compound & symmetry & case & method & remark & result & experiment \\
\hline
δ-tungsten mononitride & P$\bar{6}$m2, #187 & - & rSCAN & - & calculated VBM–CBM gap 0.00 eV & - \\
GdY$_{3}$Cu$_{2}$O$_{8}$ & Amm2, #38 & +1% uniaxial strain along [010] & r2SCAN & - & maximum local spin moment 6.910 μ_B; elastic strain energy 1.412 meV atom⁻¹; uniaxial stress (+ tensile, − compressive) 3.639 GPa & - \\
Hf$_{3}$TiC$_{2}$S$_{2}$ & P$\bar{3}$m1, #164 & P-3m1 order with 20% unlike pairs & AM05 & doubtful: it includes the strain energy of another functional's geometry & relative energy vs. P3m1 ordering -0.059 meV atom⁻¹ & - \\
molysite (iron(III) chloride) & - & - & rVV10 & not the ground state & calculated VBM–CBM gap 0.36 eV & - \\
B$_{2}$Al$_{4}$N$_{5}$As & P3m1, #156 & - & optPBE-vdW & - & DOS near E$_{F}$ (about ±0.4 eV) 0.076 states/eV per atom & - \\
MgZrTe$_{2}$ & P6$_{3}$/mmc, #194 & - & r2SCAN & - & lattice constant a 4.065 Å; lattice parameter c 14.16 Å; density 6.077 g/cm^3; mean nearest-neighbor separation 2.928 Å & - \\
PbO2 & I4/m & - & PBEsol & - & calculated VBM–CBM gap 0.40 eV & PbO2 (β, P42/mnm): optical gap 1.7 eV \\
MgHg7S4Se4 & P3m1 & - & r2SCAN & doubtful & ΔH$_{f}$ -0.37 eV per atom & - \\